{"compound": "fcc Al symmetric tilt GB (Σ = 25, GB plane (710), tilt axis [001])", "method": "PBEsol", "remark": "the same calculation in r2SCAN missed its lab check", "E_GB [J/m^2]": 0.531}